Calculated properties

BaAl₄ in I4/mmm, tetragonal, (100) facet, film thickness 9.0 Å; r²SCAN (remark: doubtful: it includes the strain energy of another functional's geometry); surface energy γ: 0.8 J/m^2
ordered Ge₀.₅Si₀.₅O₂ in P2₁, monoclinic, (001) facet, film thickness 14.3 Å; PBEsol+D3(BJ) (remark: doubtful: it includes the strain energy of another functional's geometry); surface energy γ: 1.7 J/m^2
MnCoS₂ in P3̄m1, trigonal, (101̄0) facet, film thickness 8.5 Å; PBEsol; surface energy γ: 0.7 J/m^2
K₂PtC₂ in P3̄m1, trigonal, (112̄0) facet, film thickness 10.4 Å; PBE; surface energy γ: 0.3 J/m^2
Sr₃GaN₃ in P6₃/m, hexagonal, (0001) facet, film thickness 10.7 Å; PBE (remark: doubtful: it includes the strain energy of another functional's geometry); surface energy γ: 0.5 J/m^2
MgSiO₃ in C2/m, monoclinic, (100) facet, film thickness 6.2 Å; PBEsol; surface energy γ: 0.2 J/m^2
ordered W₀.₂Mo₀.₈ in Fmmm, orthorhombic, (010) facet, film thickness 8.9 Å; PBEsol; surface energy γ: 3.2 J/m^2
InGaNAs in P3m1, (11-20) surface, 3.7 Å film; PBE; surface energy γ: -0.1 J/m^2